With LDA (VWN), we obtain for ZrTi3Pd2 (Amm2) (remark: doubtful: it includes the strain energy of another functional's geometry) an energy of mixing from Zr2Pd and Ti2Pd in the I4/mmm structure of 30.51 meV/atom.